First-principles data

MFM capacitor at V = 0 (film: Pca21 Hf$_{0.5}$Zr$_{0.5}$O$_2$ (001), both electrodes: Mo (110)), 8 cation planes thick, ordered alloy, bcc Mo strained to fit the film, abrupt single-domain model, polarization counted from cubic fluorite, with Sr in place of all the outermost cations and 1 O removed for each outermost cation at its top interface, polarized away from the top interface, planes counted from the interface that the polarization points away from by r2SCAN+rVV10 (remark: not checked against measurements) → out-of-plane polar shift between the cation and anion sublattices at cation layer 2 0.68 Å, out-of-plane polar shift between the cation and anion sublattices at cation layer 3 0.25 Å, out-of-plane polar shift between the cation and anion sublattices at cation layer 4 0.26 Å, out-of-plane polar shift between the cation and anion sublattices at cation layer 5 0.26 Å, out-of-plane polar shift between the cation and anion sublattices at cation layer 6 0.26 Å, out-of-plane polar shift between the cation and anion sublattices at cation layer 7 0.25 Å